crystal	system	functional	remark	result
amorphous In-Ga-Zn-O (In:Ga:Zn = 1:4:1)	In atom (with a share of the trapped electrons; neighbours O at 2.08, 2.17 and 2.19 Å; nearest metal Ga at 2.67 Å; 1.57 Å from the defect) at an O vacancy (charge 0; the missing O was bonded to 1 In, 1 Ga and 1 Zn; nearest metals Ga at 1.5 Å, In at 1.6 Å, Zn at 2.2 Å, Ga at 3.3 Å and Ga at 3.6 Å)	HSE06 on r2SCAN geometries	such values missed their lab check, which had only other elements; a learned potential made the glass	C_Q(¹¹⁵In) -360 MHz; quadrupolar asymmetry parameter η_Q 0.46
a-InZnO (In:Zn = 2:1)	In atom (bonded to 6 O at 2.17 to 2.29 Å), defect-free quenched configuration #3	r2SCAN with semicore states	such values missed their lab check, which had only other elements; a learned potential made the glass	C_Q(¹¹⁵In) 157 MHz